Calculated properties

Task: estimate the PET-MAD-S 1.6 (machine-learned potential) result for an atomically thin sheet of In4Ga2Se3S3.
Answer: formation energy -0.67 eV/atom

Task: estimate the PBEsol result for a neutral carbon interstitial (C_i) in PdNiSi4 (No. 166) (24-atom supercell, elemental reference states).
Answer: energy of formation 2.59 eV

Q: What does PBE give for substitutional phosphorus on the oxygen site (P_O) (next to 6 Mg) in Mg5ZnO6 (No. 12) (site fraction 1/12) (remark: doubtful: the moment doesn't fit the electron count, so bands are partly filled on this k-mesh)?
A: The net μ_spin per cell is 0.502 μB and the highest spin magnetic moment among all atomic sites is 0.154 μB.

Task: estimate the PBE+D3(BJ) result for an atomically thin sheet of Hf3S4Se2 (No. 12) (N = 2 layers).
Answer: EA 5.11 eV

Task: estimate the PBE result for an atomically thin sheet of ordered BiSbS1.5Te1.5.
Answer: calculated bandgap 0.94 eV

Q: What does MACE-MPA-0 (machine-learned potential) give for the CoFe(11-20) surface (No. 187) (slab thickness = 6.2 Å)?
A: The surface formation energy is 2.33 J/m^2.

Task: estimate the r²SCAN+rVV10+SOC result for ordered GeS0.5Se0.5 (No. 11).
Answer: effective mass of electrons 0.31 m_e

Task: estimate the PBE result for the ordered PtGe0.5Si0.5(010) surface (No. 26) (slab thickness = 18.3 Å).
Answer: DOS near EF (about ±0.2 eV) 0.411 states/eV per atom

Task: estimate the PET-MAD-S 1.6 (machine-learned potential) result for the (110) face of lime (calcium oxide) (slab thickness = 10.2 Å).
Answer: surface formation energy 1.69 J/m^2
In the lab, CaO (Fm-3m) shows a mean surface energy of 1.31 J/m² (298 K, surface enthalpy).

Q: What does PBE give for Mg2CdZnO4 (R3m) (remark: without LO-TO splitting)?
A: The top zone-centre optical mode is 572 1/cm.

Task: estimate the PET-OMAD-S (machine-learned potential) result for CuGaAsCl (No. 9).
Answer: formation energy -0.25 eV/atom

Q: What does PBEsol give for Ge substituting for Si (8-fold site) in ZrCuSi2 (P4/nmm) (1 in 16)?
A: The substitutional energy is 0.08 eV.

Task: estimate the LDA result for MoTaO4 (P-421m).
Answer: DOS near EF (about ±0.4 eV) 0.411 states/eV per atom

Q: What does PBEsol give for the CoNiB2(110) surface (No. 38) (slab thickness = 6.2 Å)?
A: The surface formation energy is 2.10 J/m^2.

Task: estimate the PBE+D4 result for ordered RbBr0.5I0.5 (No. 123).
Answer: average volume per atom 39.7 Å³/atom

Q: What does r²SCAN give for the (11-20) surface of Cd2SSe (R-3m) (7.8 Å film)?
A: The avg. NN distance rNN is 2.589 Å, the geometric slab thickness excluding atomic radii is 6.375 Å and the min. internuclear distance is 2.552 Å.

Q: What does PBE give for the (110) surface of ZrMnAuIn (P4mm) (7.4 Å film)?
A: The avg. NN distance rNN is 2.827 Å, the geometric slab thickness excluding atomic radii is 5.424 Å and the min. internuclear distance is 2.703 Å.

Task: estimate the rSCAN result for SnPtSe4 (No. 12) (remark: doubtful: it includes the strain energy of another functional's geometry).
Answer: formation energy -0.41 eV/atom

Q: What does RPBE+D3 give for Sr4Ca4Sn3Ge (Pm)?
A: The directional harmonic mean hole mass ⟨1/mh*⟩⁻¹ is 0.368 m_e.

Q: What does LDA give for PbSnTe2 (No. 123) (remark: doubtful: it includes the strain energy of another functional's geometry)?
A: The formation energy is -0.30 eV/atom.

Q: What does PBE give for the ordered Hf0.5Zr0.5O2(100) surface (No. 59) (slab thickness = 5.4 Å)?
A: The VBM depth below vacuum is 4.86 eV.

Task: estimate the PBEsol result for the Li4C2PN3(110) surface (No. 38) (slab thickness = 8.0 Å).
Answer: calculated Eg (direct) 3.040 eV

Task: estimate the PBE result for the (001) face of distrontium cuprate (Sr2CuO3) (No. 71) (slab thickness = 19.0 Å).
Answer: E_vac − EF 2.19 eV

Q: What does PET-OMat-S+D3(BJ) (machine-learned potential) give for NaSbTe2 (No. 166)?
A: The formation energy is -0.46 eV/atom.